First-principles data

| compound | space group | system | theory | result |
|---|---|---|---|---|
| TiW3N4 | Pm-3m | - | DFT-r2SCAN | volume 10.0 Å³ per atom |
| CuAs2 | #29 | temperature: 300 | Boltzmann equation in r2SCAN | mean lattice thermal conductivity at 300 K by the Boltzmann equation in r2SCAN 1.95 W/(m K); lattice thermal conductivity in its worst direction at 300 K by the Boltzmann equation in r2SCAN 1.40 W/(m K); ratio of the best direction's lattice thermal conductivity to the worst's at 300 K by the Boltzmann equation in r2SCAN 1.62; mean width of the phonons, as a share of their frequency, at 300 K by the Boltzmann equation in r2SCAN 3.21 %; share of the lattice thermal conductivity that is tunnelling between modes at 300 K by the Boltzmann equation in r2SCAN 10.88 % |
| Sb6Te2Se | #164 | - | r2SCAN+rVV10 | formation energy -0.08 eV per atom |
| InTe3 | Im-3m | (210) surface | r2SCAN+rVV10 | work function 4.53 eV |